First-principles data

We ran PBEsol on TaW4N5 in Amm2 and found that its bulk modulus K is 397 GPa. We ran r²SCAN on cubic Zn4Te3O in P-43m and found that its lowest zone-centre optic mode frequency (negative when imaginary) is 64.45 cm-1. We ran HSE06 on tetragonal Y2InCu3 in P4mm (with the lattice vectors of Y2AgCu3) and found that its near-Fermi-level density of states (DOS, window half-width ≈ 0.2 eV) is 0.438 states/eV per atom. When Pd5SiAs in P4/mmm is calculated with PBEsol, the bulk modulus K is 187 GPa. When hexagonal RuNiP in P-62m is calculated with r²SCAN, the enthalpy of formation is -0.5 eV atom⁻¹. When tetragonal VPd2Ag in P4/mmm is calculated with HISS, the volume per atom is 15 Å³/atom. When tetragonal V3Mo2Pd in P4/mmm is calculated with BLYP, the near-Fermi-level density of states (DOS, window half-width ≈ 0.2 eV) is 1.075 states/eV per atom. We ran B3LYP on orthorhombic SrPtO3 in Cmcm and found that its computed VBM–CBM gap is 3.0 eV. When trigonal NbMo2Se2Te4 in P3m1 ((0001) in-plane biaxial strain of -3%) is calculated with PBEsol+DMFT, the highest long-lived on-site d-electron moment in the paramagnetic (PM) phase is 0.254 μB, the max. instantaneous d moment is 1.768 μB and the quasiparticle mass enhancement factor m*/mb is 1.139. We ran PBEsol on rhombohedral CaIn2SnO6 in R3 and found that its Debye temperature derived from elastic moduli is 443.5 K. When orthorhombic Zr2MgIn in Cmmm is calculated with PBEsol (remark: without LO-TO splitting), the top zone-centre optical mode is 272 cm-1. We ran PBEsol on chalcopyrite copper indium sulfide ((001) in-plane biaxial strain of +3%) and found that its E_strained − E_unstrained is 8.009 meV/atom and its half-trace of the in-plane stress tensor (compression negative) is 2.038 GPa. When orthorhombic Ge3C in Imm2 is calculated with r²SCAN, the mass per unit volume is 5.605 g/cm3, the average distance from each atom to its closest neighbor is 2.024 Å, the a-axis lattice constant is 3.580 Å, the cell length b is 12.05 Å, the unit-cell parameter c is 6.316 Å and the mean bond length at the Ge site for 4-fold coordination is 2.294 Å. We ran rVV10 on ZnSbP in P3m1 (on the lattice of HgSbP) and found that its average distance from each atom to its closest neighbor is 2.831 Å and its mean bond length between the Zn site and its 12 nearest neighbours is 3.685 Å. When MnSnO3 in R-3 (on the lattice of MgSnO3) is calculated with r²SCAN, the lowest zone-centre optic mode frequency (negative when imaginary) is 147.4 cm-1. We ran r²SCAN on trigonal CaSnSeO6 in P312 and found that its volume per atom is 13 Å³/atom. When rhombohedral hafnium diselenide (HfSe2) in R-3m is calculated with LDA, the volume per atom is 24 Å³/atom. We ran vdW-DF-cx on orthorhombic Hf3Au6Zn2Ga in Immm (with the lattice vectors of Hf3Rh6Zn2Ga) and found that its near-Fermi-level density of states (DOS, window half-width ≈ 0.4 eV) is 0.284 states/eV per atom. We ran PBEsol on cubic Sr2ZrAlO6 in Fm-3m and found that its Poisson's ratio (Hill) is 0.271, its polycrystalline longitudinal sound velocity is 7.290 km s⁻¹, its transverse elastic wave velocity in the polycrystal is 4.085 km s⁻¹ and its Debye temperature derived from elastic moduli is 585.5 K. When ZrTi2Ru3 in P4/mmm is calculated with HSE06, the near-Fermi-level density of states (DOS, window half-width ≈ 0.2 eV) is 0.192 states/eV per atom. When monoclinic Ag2HgGeTeS3 in Cm is calculated with HSE06, the enthalpy of formation is -0.3 eV atom⁻¹. We ran r²SCAN on monoclinic Rb2HOBr in P21/m (+0.5% [001] uniaxial strain) and found that its first-shell Br bond distance (max.) is 3.924 Å and its average Poisson strain is -0.158 %. When rhombohedral ZrTi2Se6 in R-3 ((0001) in-plane biaxial strain of +1.5%) is calculated with GFN1-xTB (tight binding) (remark: doubtful: it relaxed to a cell whose proportions differ from the given one's by over 8%), the near-Fermi-level density of states (DOS, window half-width ≈ 0.2 eV) is 1.812 states/eV per atom, the E_strained − E_unstrained is 3.334 meV/atom and the half-trace of the in-plane stress tensor (compression negative) is 1.395 GPa. We ran HSE06 on hexagonal WV4C5 in P-6m2 and found that its near-Fermi-level density of states (DOS, window half-width ≈ 0.2 eV) is 0.648 states/eV per atom. We ran WC on tetragonal LiMgLaPd2 in I-4m2 (+0.8% [100] uniaxial strain) and found that its computed VBM–CBM gap is 0.0 eV. We ran optPBE-vdW on trigonal Mn5Ge in P-3m1 (remark: doubtful) and found that its near-Fermi-level density of states (DOS, window half-width ≈ 0.2 eV) is 1.260 states/eV per atom, its spin polarization near EF is 99.00 % and its largest atomic spin magnetic moment is 2.558 μB. When cubic Ba2SrWO6 in Fm-3m (with the lattice vectors of Ba2SrSeO6) is calculated with r²SCAN, the static dielectric constant is 41. When orthorhombic CsHSe in Ama2 is calculated with PET-MAD-S 1.6 (machine-learned potential), the enthalpy of formation is -0.8 eV atom⁻¹. Experiment gives CsHSe (Pm-3m) a formation enthalpy of -36.7 kcal/mol (298 K). When orthorhombic Ta4Au in Fmmm ((010) in-plane biaxial strain of -2%) is calculated with PET-OMAD-S (machine-learned potential), the E_strained − E_unstrained is 9.758 meV/atom and the half-trace of the in-plane stress tensor (compression negative) is -4.670 GPa. When orthorhombic MnCoNi4 in Pmm2 (at 5 GPa) is calculated with PBEsol, the net magnetization is 0.9 μB per atom. When hexagonal tribromoborane (BBr3) in P63/m (at 3 GPa) is calculated with vdW-DF-cx (remark: without LO-TO splitting), the top zone-centre optical mode is 799 cm-1. When rhombohedral Rh2PtNiAl4 in R-3m is calculated with OFR2, the volume per atom is 13 Å³/atom.